Simulation summary

Formula  Symmetry  System  Functional  Charge-state transition level (0/+) referenced to the VBM [eV]  Pressure coefficient of the (+1/0) transition level relative to the valence band maximum [meV/GPa]  Pressure coefficient of the energy separation from the (+1/0) level up to the CBM [meV/GPa]
diamond cubic Si  Fd-3m  Y on Si's site, in its lowest form at each charge  r²SCAN  0.14  0  -17